Computed values

Na$_2$Rh (space group #225), 4 GPa by r2SCAN => V/N 21.4 Å^3/atom
cubic spinel cadmium indium oxide, -2% (110) biaxial strain by HSE03 => calculated lowest direct bandgap 2.417 eV
CoNiCu4 (space group P4/mmm) by r2SCAN => magnetization M 0.30 μB/atom
Ca$_3$Ag$_2$Ga (space group #65) by PET-MAD-S 1.6 (machine-learned potential) (remark: without LO-TO splitting) => highest optical phonon frequency at Γ 187 cm^-1
AuCuAl$_2$Se$_4$ (space group #82) by PBEsol => calculated lowest direct bandgap 0.528 eV
IrRh (space group #141) by PET-OMat-S (machine-learned potential) => V/N 14.2 Å^3/atom
TiVC (space group #166) by PBEsol => ρ × λ parallel to the c axis 27.22 10⁻¹⁶ Ω m²
NbIrP (space group #189) by PBEsol+DMFT => largest long-lived d-shell local moment in the paramagnetic state 0.185 μB, maximum instantaneous local moment of a d shell 1.739 μB, quasiparticle mass enhancement 1/Z 1.107